According to DFT-HSE06, the (10-10) face of Cr3Fe3GeAs2 (space group P-62m) (20.4 Å thick layer) has a theoretical band gap of 0.00 eV.
According to HSE12s, the (10-10) face of FrMnBr3 (space group P63/mmc) (6.6 Å thick layer) (remark: not the ground state) has a theoretical band gap of 4.68 eV.
According to DFT-HSE06, TiW3 (space group Immm) has a theoretical band gap of 0.00 eV.
At the HSE12 level, the (10-10) face of Hf2GaN (space group P63/mmc) (8.3 Å thick layer) shows a theoretical band gap of 0.00 eV.
At the DFT-HSE06 level, the (100) face of Hf2MoZn2 (space group Cmmm) (5.4 Å thick layer) shows a theoretical band gap of 0.00 eV.
According to DFT-HSE06, the (110) face of HfTi4N5 (space group I4/mmm) (6.4 Å thick layer) has a theoretical band gap of 0.00 eV.
According to DFT-HSE06, AuCuGa2O4 (space group P-6m2) has a theoretical band gap of 1.45 eV.
According to HSE12s, HfZrW2C4 (space group C2/m) has a theoretical band gap of 0.00 eV.
At the GW (G0W0 from r²SCAN) level, Pb5MgTeSe3S2 (space group I4mm) shows a theoretical band gap of 0.66 eV.
According to DFT (LDA), LiTiFePt (space group F-43m) has a theoretical band gap of 0.00 eV.
At the DFT-HSE06 level, a slab model of the (100) surface of K2PdS2 (around 9 Å in thickness) shows a theoretical band gap of 0.00 eV.
According to DFT-HSE06, the (110) surface of Ta3MoSi2 (space group Fmm2) (8.7 Å film) has a theoretical band gap of 0.00 eV.
According to DFT-HSE06, a slab model of the (101) surface of YAuBi2 (film thickness ca. 8 Å, Miller indices {112} in the underlying tetragonal lattice, P substitution at the outermost Bi positions) has a theoretical band gap of 0.00 eV.
According to HISS+SOC, the (110) face of NaBaHgBi (space group F-43m) (8.5 Å thick layer) has a theoretical band gap of 0.28 eV.
At the mTASK level, the (110) face of BaSrIn (space group F-43m) (8.6 Å thick layer) shows a theoretical band gap of 0.00 eV.
At the DFT-HSE06 level, the (110) face of Rb2TeO2F4 (space group C2/m) (5.2 Å thick layer) shows a theoretical band gap of 5.25 eV.
According to HSE12s, the (001) surface of CaTiF6 (space group Fm-3m) (12.3 Å film) has a theoretical band gap of 7.31 eV.
According to PBEsol+DMFT, Ba3SrCu2O6 (space group C2) (remark: doubtful: the cells may differ in a second way, such as a distortion that only some of them made, so their differences needn't come from the stated change) has a theoretical band gap of 1.05 eV.
According to HISS+SOC, a two-dimensional crystal of GaBNP (space group C2/m) (3 monolayers) (remark: doubtful: the k-points may have missed a band edge, or a crossing of bands) has a theoretical band gap of 2.55 eV.
At the HSE03 level, the (110) face of Ti2Pd2GaBi (space group I-42d) (8.6 Å thick layer) shows a theoretical band gap of 0.25 eV.
According to DFT-r2SCAN, Ti4Ta2MoWAl16 (space group Pm) has a theoretical band gap of 0.00 eV.
At the GW (G0W0 from HSE06) level, InAlGa2P3As (space group Pm) shows a theoretical band gap of 2.15 eV.
At the DFT-PBEsol level, a slab model of the (101) surface of RhAu4 (~10 Å slab cut parallel to the {531} planes of the cubic parent structure) shows a theoretical band gap of 0.00 eV.
At the DFT-HSE06 level, Mn2RuSn (space group F-43m) shows a theoretical band gap of 0.00 eV.
At the DFT-HSE06 level, the (11-20) face of NiAs-type niobium monosulfide (8.1 Å thick layer) shows a theoretical band gap of 0.00 eV.
At the HISS level, a slab model of the (010) surface of YPt2In (~9 Å thick, indexed on the ordered crystal's axes) shows a theoretical band gap of 0.00 eV.
According to DFT-HSE06, the (001) surface of MnSe2O5 (space group C2/c) (7.6 Å film) has a theoretical band gap of 3.84 eV.
At the optB88-vdW level, the (010) face of TiIr2 (space group Cmmm) (17.7 Å thick layer) shows a theoretical band gap of 0.00 eV.
At the HSEsol level, Ir7NiGe4 (space group C2/m) shows a theoretical band gap of 0.00 eV.
At the DFT (LDA) level, Ba8As4SeS (space group F-43m) shows a theoretical band gap of 0.81 eV.
According to HSE12, the (100) surface of RhPt5 (space group Cmmm) (3.9 Å film) has a theoretical band gap of 0.00 eV.
According to DFT-PBEsol, the (110) surface of Y3Pt2Ga4 (space group C2/m) (7.9 Å film) has a theoretical band gap of 0.00 eV.